First-principles data

| crystal | space group | system | measured | functional | free-carrier plasma frequency ωp [eV] |
|---|---|---|---|---|---|
| ScGa2Al | P4/mmm | - | - | r²SCAN, from the optical spectrum | 6.44 |
| YMnC2 | Cmcm | - | - | r²SCAN, from the optical spectrum | 2.80 |
| In2SnTa2O6 | #148 | - | - | r²SCAN+rVV10, from the optical spectrum | 2.55 |
| Lu4Sc9Si2S11 | #2 | wavelength: 555, thickness: 200 | - | r²SCAN, from the optical spectrum | 4.49 |
| LiBaTe2 | P4/nmm | - | - | r²SCAN+rVV10, from the optical spectrum | 4.27 |
| Hf11C8Cl6 | #156 | - | - | r²SCAN, from the optical spectrum | 2.71 |
| Mn3Pt | #194 | - | - | r²SCAN, from the optical spectrum | 3.63 |
| Rb11Ag3O5 | #166 | - | - | r²SCAN+rVV10, from the optical spectrum | 2.53 |
| LaB6 | #221 | - | plasma energy 4.2 eV (single crystal, conduction electrons, free-electron part of permittivity zero, Kramers-Kronig of reflectivity) | r²SCAN, from the optical spectrum | 5.54 |
| Cu7SnS8 | #216 | - | - | r²SCAN, from the optical spectrum | 2.94 |
| In6Ga | #57 | - | - | r²SCAN, from the optical spectrum | 5.69 |
| Cs2Hg15Cd2 | #166 | - | - | r²SCAN, from the optical spectrum | 2.31 |
| MgTi2WN4 | P63/mmc | wavelength: 633, thickness: 10 | - | PBEsol, from the optical spectrum | 3.64 |
| Mg2Hf6CN7 | Fm-3m | - | - | r²SCAN, from the optical spectrum | 5.76 |
| Na4PdAu3 | Im-3m | - | - | r²SCAN, from the optical spectrum | 4.89 |
| LiIn2 | #71 | - | - | r²SCAN, from the optical spectrum | 7.19 |
| KTe2 | #139 | - | - | r²SCAN, from the optical spectrum | 6.86 |
| CsBaLaTe7 | Cmcm | - | - | r²SCAN, from the optical spectrum | 6.13 |
| ScSiS | #156 | wavelength: 633, thickness: 10 | - | PBEsol, from the optical spectrum | 2.46 |
| Sm4MgRh | F-43m | - | - | r²SCAN, from the optical spectrum | 1.59 |
| SnBi2Sb2 | #156 | wavelength: 633, thickness: 10 | - | r²SCAN+rVV10, from the optical spectrum | 3.19 |
| Ga3Bi | #57 | - | - | r²SCAN+rVV10, from the optical spectrum | 3.48 |
| Bi2Hg4TaF12 | #1 | wavelength: 633, thickness: 10 | - | r²SCAN+rVV10, from the optical spectrum | 3.62 |
| RbO2 | I4/mmm | - | - | r²SCAN+rVV10, from the optical spectrum | 0.83 |